DFT-r2SCAN run on trigonal Ti₄CP₃ [P3̄m1, No. 164] finished: net magnetization = 0.0 Bohr magnetons per atom